First-principles data

We ran HSE06 hybrid DFT on neutral antisite S on the Te sublattice (S_Te) in Pt2S2SeTe (P2/m, No. 10) (vs. pure elements, 24 atoms/cell) (remark: doubtful: it includes the strain energy of another functional's geometry) and found that its formation energy is -0.1 eV. We ran DFT (PBEsol) on Sn substituting for In (site 2 of 2) in YSc3In2N6 (Pm) (1 in 4) and found that its calculated widest gap near the Fermi level is 1.154 eV and its calculated gap between filled and empty levels is 0.000 eV. We ran HSE06 hybrid DFT on a neutral Mg vacancy in MgPt2Ni (P4/mmm) (32-atom cell) and found that its largest spin moment on one atom is 1.401 μB. When CdBr2 (R-3m) is calculated with DFT-LDA, the hole mass (harmonic mean over directions) is 1.121 m_e. We ran rev-vdW-DF2 on a neutral Nb vacancy (next to 7 Nb and 1 Ta) in Ta3Nb8 (C2/m) (33-atom cell, Ta-rich) (remark: doubtful: it includes the strain energy of another functional's geometry) and found that its formation energy is 3.0 eV. When CaAg2Ge2 (Fmmm, No. 69) is calculated with LAK, the density of states within about 0.4 eV of the Fermi level is 0.299 states/eV per atom. When a neutral Sb interstitial in Pt12AuSb3 (P4/mmm) (32-atom cell) is calculated with r2SCAN meta-GGA (remark: doubtful: the cell's symmetry or starting geometry may have kept it from a lower structure), the density of states within about 0.4 eV of the Fermi level is 0.602 states/eV per atom. We ran rVV10 on a 2D sheet of Hf3Zr2S9Te (Cm, No. 8) (2-layer slab) and found that its cleavage energy is 0.4 J/m². When Al substituting for In (3-fold site) in In3Se4 (R-3m) (1 in 12) is calculated with r2SCAN+D3(BJ), the lattice constant a is 3.966 Å, the lattice constant c is 38.32 Å, the mean distance from the doped site to its 3 nearest neighbours is 2.476 Å and the change in volume per atom is -1.378 %. When Cd on the Ca site (Cd_Ca) (6-fold site) in Ca5Ir3O12 (P-62m, No. 189) (1/10 substitution) is calculated with r2SCAN meta-GGA, the lattice constant a is 9.400 Å, the lattice constant c is 3.207 Å, the mean distance from the doped site to its 6 nearest neighbours is 2.406 Å and the change in volume per atom is -0.074 %. We ran r2SCAN+rVV10 on the (100) AgIn8 surface (I4/mmm, No. 139) (slab thickness = 4.9 Å) and found that its work function is 4.3 eV. When a neutral Fe-site vacancy (V_Fe) in Sr3NbFe2O9 (P-3m1, No. 164) (45 atoms per supercell) is calculated with r2SCAN meta-GGA, the density of states within about 0.4 eV of the Fermi level is 0.039 states/eV per atom, the net spin moment of the cell is 19 μB and the largest spin moment on one atom is 3.791 μB. When Te substituting for Cd in CdIn2O4 (I41/amd) (1 in 4) is calculated with HSE06 hybrid DFT, the calculated widest gap near the Fermi level is 1.111 eV, the calculated gap between filled and empty levels is 0.699 eV, the net spin moment of the cell is 0.000 μB and the largest spin moment on one atom is 0.000 μB. When the (10-10) MgSc2B6 surface (P6/mmm, No. 191) (slab thickness = 14.0 Å) is calculated with r2SCAN meta-GGA, the mean distance to the nearest neighbour is 1.980 Å, the distance between the film's outermost nuclei is 12.66 Å and the shortest distance between two atoms is 1.595 Å. We ran DFT (PBEsol) on Rb4Cd4O2SeS3 (P1) and found that its electron effective mass is 0.23 electron masses. We ran rSCAN on HfGeO4 (P-42_1m, No. 113) and found that its calculated smallest direct gap is 3.208 eV.